Computed values

- hexagonal La2O3 (P-3m1), C on O's site next to a vacancy of O, in the lowest form on its migration path: GGA-PBEsol (remark: a rival form or path lies close; not checked against measurements) relaxation volume ΔV_rel of the 0 charge state 9.1 Å³
- cubic Rh (Fm-3m), point defect S_i, ground-state configuration, S adjacent to 6 Rh: r²SCAN (remark: rough, from a coarse k-mesh) relaxation volume ΔV_rel 19.1 Å³
- InGaZnO4 (P2/m), Hf on In's site next to a vacancy of In, with its cations ordered, in its lowest form at each charge: r²SCAN (remark: not checked against measurements) charge-state -2 relaxation volume, Fermi level pinned to the valence band edge -1.8 Å³, relaxation volume in charge state -2 with the Fermi level at the conduction band minimum -8.1 Å³, ∂E^f/∂ε_biax, (001) plane, tensile ε > 0, q = -2, EF = VBM 11 meV/%, linear coefficient of E_f(ε) for uniaxial stress in the [100] direction, ε > 0 in tension, charge state -2, εF at the VBM 12 meV/%
- cubic Nb (Im-3m), point defect Ta_Nb: r²SCAN defect relaxation volume (216-site supercell) 0.0 Å³, nearest defect atom–Nb distance 2.87 Å, Q_Bader(Ta), defect atom -0.20 e
- magnesium oxide (MgO), (V_Mg + B_Mg) complex, most favourable atomic arrangement for each defect charge: DD-r2SCAN (remark: not checked against measurements) charge-state +1 relaxation volume, Fermi level pinned to the valence band edge 4.7 Å³, relaxation volume in charge state +1 with the Fermi level at the conduction band minimum 15.0 Å³, lowest (most negative or least positive) strain derivative of the formation energy among defect orientations, (001) biaxial tension, charge state +1, Fermi level at the valence band maximum -110 meV/%, (dE_f/dε_∥)_max over orientations, (001) biaxial strain, tension positive, q = +1, EF = E_VBM -22 meV/%, strain derivative of the defect formation energy for uniaxial stress along [110] (tensile strain positive), charge state +1, EF at the VBM, minimum over defect orientations -89 meV/%, maximum strain derivative of the defect formation energy over orientations, uniaxial tension along [110], charge state +1, Fermi level at the VBM 20 meV/%
- gallium arsenide (GaAs), point defect B_As, most favourable atomic arrangement for each defect charge: r²SCAN relaxation volume ΔV_rel of the 0 charge state -18.5 Å³, rate of change of formation energy with (001) in-plane biaxial tensile strain at charge 0 96 meV/%, minimum ∂E_form/∂ε over orientations, uniaxial tension along [110] with lateral relaxation, charge state 0 6 meV/%, rate of change of the formation energy with uniaxial-stress tensile strain along [110], q = 0, highest value over orientations 88 meV/%
- wurtzite ZnO (P63mc), Si on Zn's site next to a vacancy of Zn, in its lowest form at each charge: DD-r2SCAN (remark: not checked against measurements) charge-state +2 relaxation volume, Fermi level pinned to the valence band edge 4.0 Å³, relaxation volume in charge state +2 with the Fermi level at the conduction band minimum 8.9 Å³, ∂E^f/∂ε_biax, (001) plane, tensile ε > 0, q = +2, EF = VBM -10 meV/%, strain derivative of the defect formation energy for uniaxial stress along [100] (tensile strain positive), charge state +2, EF at the VBM, minimum over defect orientations -12 meV/%, maximum strain derivative of the defect formation energy over orientations, uniaxial tension along [100], charge state +2, Fermi level at the VBM 2 meV/%
- aluminum nitride (AlN), (O_N + Mg_Al) complex, most favourable atomic arrangement for each defect charge: r²SCAN (remark: not checked against measurements) relaxation volume ΔV_rel of the 0 charge state 3.1 Å³, rate of change of formation energy with (001) in-plane biaxial tensile strain at charge 0 -82 meV/%, minimum ∂E_form/∂ε over orientations, uniaxial tension along [100] with lateral relaxation, charge state 0 -32 meV/%, rate of change of the formation energy with uniaxial-stress tensile strain along [100], q = 0, highest value over orientations -24 meV/%
- bixbyite O3Sc2, point defect Mg_Sc, most favourable atomic arrangement for each defect charge: r²SCAN (remark: not checked against measurements) charge-state -1 relaxation volume, Fermi level pinned to the valence band edge -1.0 Å³, relaxation volume in charge state -1 with the Fermi level at the conduction band minimum -2.3 Å³, ∂E^f/∂ε_biax, (001) plane, tensile ε > 0, q = -1, EF = VBM 13 meV/%, strain derivative of the defect formation energy for uniaxial stress along [110] (tensile strain positive), charge state -1, EF at the VBM, minimum over defect orientations 1 meV/%, maximum strain derivative of the defect formation energy over orientations, uniaxial tension along [110], charge state -1, Fermi level at the VBM 9 meV/%
- Si, point defect Ca_i, at the energy minimum of the migration path: r²SCAN (remark: this method missed its lab check) charge-state +2 relaxation volume, Fermi level pinned to the valence band edge 24.6 Å³, relaxation volume in charge state +2 with the Fermi level at the conduction band minimum 19.0 Å³
- NiSi2 (Fm-3m), Al on Si's site: r²SCAN (remark: not checked against measurements) relaxation volume ΔV_rel 0.3 Å³, slope of the defect formation energy versus biaxial strain in the (001) plane (tensile positive) -2 meV/%, dE_f/dε (uniaxial stress ∥ [100], tensile ε > 0) 0 meV/%
- o-HfO2 (Pca21), point defect In_i, at the energy minimum of the migration path: r²SCAN (remark: a rival form or path lies close; not checked against measurements) charge-state +1 relaxation volume, Fermi level pinned to the valence band edge 20.1 Å³, relaxation volume in charge state +1 with the Fermi level at the conduction band minimum 21.9 Å³